Calculated properties

- a Si dangling bond (backed by two C and one N) near the interface of nitrided SiO2 on 4H-SiC(11-20), 0.6 Å into the 4H-SiC from interface 1, total charge 0, reaction: Si-H + NH3 → Si-NH2 + H2: r2SCAN+rVV10 (remark: one path at one site in one model; a lower spin state wasn't relaxed; not checked against measurements) energy of the activated complex (ref. charge-neutral passivated site alone and free NH3) 3.99 eV
- gas-phase DEA reaction PH2I + e⁻ → PH2 + I⁻: B2GP-PLYP-D3(BJ)//ωB97X-D3(BJ) (remark: not checked against measurements) thermodynamic threshold (T = 0 K) -0.84 eV
- amorphous HfO2 with 6.7 OH per nm², reaction O-[C4H12NSi]* + HfCpCl3 → O-Hf(C5H5)Cl2* + [C4H12NSi]Cl (HfCpCl3 = trichloro(cyclopentadienyl)hafnium) at a full inhibitor layer of bis(dimethylamino)dimethylsilane (bound by SiMe2(NMe2)2 + H* → SiC4H12N* + C2H7N; 1.7 per nm²), 1.19 nm² cell, gas at 10 Pa: transition-state theory on optB88-vdW//r2SCAN+rVV10 (remark: not checked against measurements; an unconfirmed saddle; one patch of a glass that a learned potential made; with estimated vibrations) log10(r_net / s⁻¹) per site at 150 °C, competing reactions neglected -17.1, log10(r_net / s⁻¹) per site at 250 °C, competing reactions neglected -14.2, log10(r_net / s⁻¹) per site at 350 °C, competing reactions neglected -12.2
- Si(110) with a single fluorine atom chemisorbed on each first-layer silicon atom, etch step (*Si)(*SiF)2SiF + H2O(g) + H2O(g) → (*Si)(*SiF)2Si(OH) + HF(g) + H2O(g) (H2O replacing F, with a second H2O as the proton's relay), periodic slab with a lateral area of 1.25 nm²: r2SCAN+rVV10 (remark: its k-points omit Γ, so the gap may be too wide) vacuum-referenced energy of the slab's lowest unoccupied state after reaction and desorption of any volatile product -4.90 eV
- polar orthorhombic (Pca21) HfO2 with Ce on 6.25% of the cation sites, (001) film at -1% biaxial strain, one quasi-random Hf30Ce2O64 cell: r²SCAN (remark: not checked against measurements) a-axis lattice constant 5.216 Å, lattice constant b 5.007 Å, lattice constant c 5.121 Å
- gas-phase dissociative ionization e⁻ + 4-MeC6H4NH2 → C6H6N (SMILES Nc1cc[c]cc1) + CH3⁺ + 2 e⁻, parent molecule: 4-methylaniline: PBE0-D3(BJ)//ωB97X-D3(BJ) thermodynamic threshold (T = 0 K) 14.35 eV
- cubic BAs, tantalum substituting for boron: DD-RSH-CAM closest tantalum–boron distance, charge state +2 2.17 Å, off-center distance of the Ta dopant, charge state +2 1.97 Å, closest tantalum–boron distance, charge state +1 2.16 Å, off-center distance of the Ta dopant, charge state +1 2.01 Å, closest tantalum–boron distance, charge state 0 2.12 Å, off-center distance of the Ta dopant, charge state 0 2.04 Å
- surface reaction Ti(N(CH3)2)2Cl2(ads) + Al(CH3)2Cl(ads) → Ti(N(CH3)2)2Cl(ads) + Al(CH3)2Cl2(ads) on aluminum-terminated γ-TiAl(110): rev-vdW-DF2 (remark: this method puts whole depositions too far uphill) reaction energy at infinite separation of the adsorbed species 0.28 eV
- amorphous-phase InGaZnO4, O atom (bonded to 3 Ga; 2.96 Å from the defect) at interstitial H (charge +1; as a hydroxyl; nearest metals Ga at 2.4 Å, Ga at 2.5 Å, Zn at 2.7 Å, Ga at 3.0 Å and Ga at 3.1 Å): LAK on r2SCAN geometries (remark: such values missed their lab check; a learned potential made the glass) oxygen-17 quadrupolar coupling C_Q 4.39 MHz
- reaction CHCHC(O)CHCC* + O* → CCHC(O)CHCC* + OH* on the Rh(211) surface: RPBE//rev-vdW-DF2 (remark: not checked against measurements) reaction energy at infinite separation of the adsorbed species -0.56 eV
- CuAl2 (#140), randomly placed interstitial N atoms, defect-to-lattice-site ratio 6.2:100: GGA-PBEsol typical N–N nearest-neighbor distance 4.70 Å, typical nearest-neighbor distance from N to Cu 3.09 Å, typical nearest-neighbor distance from N to Al 1.88 Å, typical Cu–Cu nearest-neighbor distance 2.38 Å, typical nearest-neighbor distance from Cu to Al 2.52 Å, typical Al–Al nearest-neighbor distance 2.71 Å
- adsorbate-free Cu(111) surface, ordered monolayer of the alkyne C20H38 (R-C≡CH → RCC* + ½ H2, R = octadecyl), molecular coverage 3.64 nm⁻², 1 per periodic cell: r2SCAN+rVV10 on rev-vdW-DF2 geometries (remark: this kind of calculation missed its lab check; such changes were mostly too negative) work function shift ΔΦ on coating -1.85 eV
- the aqueous cleavage of the Ge-Ge bond of GeH2(GeH3)-GeH3 (a cluster model of germanium) by acid hydrolysis with H3O⁺, 3 further explicit waters, etchant at 1 mol/L, direct path with no adduct: PBE0-D3(BJ)/SMD//B3LYP-D4 (remark: this method missed its lab check) Gibbs free energy of association of the separated reactants into the reactant complex at 25 °C 28.9 kJ/mol, activation free energy with respect to the isolated reactants at 25 °C (Ge–Ge scission with Ge–O formation and 2 H transfers) 190.1 kJ/mol, G(product complex) − G(separated reactants) at 25 °C 58.9 kJ/mol
- amorphous phase of In-Ga-Zn-O with 4:1:1 cation stoichiometry, In atom (bonded to 6 O at 2.12 to 2.39 Å), sample 4, generated by quenching, no defect introduced: HSE06 on r2SCAN geometries (remark: such values missed their lab check, which had only other elements; a learned potential made the glass) quadrupole coupling constant C_Q of ¹¹⁵In 233 MHz
- near-interfacial V_O defect containing 2 added H atoms, a-HfO2 on a-InGa3Zn2O8, distance from interface 2 into the amorphous HfO2: 0.1 Å: HISS (remark: one site in one model; not checked against measurements) E_b relative to 2 free H atoms (positive if bound), at fixed charge q = 0 4.21 eV
- W(110) (clean surface), reaction HfCp(NMe2)3 → C11H22HfN3* + H* (by C-H scission; HfCp(NMe2)3 = (cyclopentadienyl)tris(dimethylamido)hafnium) at a full inhibitor layer of HCOOH (bound by HCOOH → CHO2* + ½ H2; 7.4 per nm²), less one molecule per cell,, lateral cell area: 1.48 nm²: r2SCAN+rVV10 (remark: not checked against measurements; a product has no bond to the surface, and might desorb) final-state energy with products adsorbed, relative to reactants at infinite separation -0.24 eV